Calculated properties

At the HISS level, tetragonal NbWRu6Si4 in I4/mmm (under uniaxial strain of +1% in the [001] direction, other dimensions fixed) shows a D(E) averaged from about 0.4 eV below to about 0.4 eV above E_F of 0.321 states/eV per atom.
According to r2SCAN, hcp Ru in P63/mmc (+1.5% uniaxial strain along [11-20]) has an a-axis length of 2.704 Å, a lattice parameter c of 4.254 Å, a mass density of 12.34 g cm⁻³, an average distance from each atom to its closest neighbor of 2.638 Å, a d_min(Ru–first shell) of 2.638 Å and a maximum first-shell Ru–neighbour separation r_max of 2.742 Å. Experimentally, unstrained Ru (hcp, P63/mmc) has a = 2.7, c = 4.28 Å (298 K) and a density of 12.2 g/cm³ (293 K).
At the r2SCAN level, CoIrGe2 in Pmn21 (-2% uniaxial strain along [010]) shows an a-axis length of 3.541 Å, a length of lattice vector b of 5.287 Å, a lattice parameter c of 6.177 Å, a mass density of 11.38 g cm⁻³, an average distance from each atom to its closest neighbor of 2.402 Å and a d_min(Ir–first shell) of 2.407 Å.
According to PET-OMAD-S+D3(BJ) (machine-learned potential), hexagonal RbGaPH in P63mc has a softest optical mode frequency at q = 0 (negative if unstable) of 64.06 cm^-1.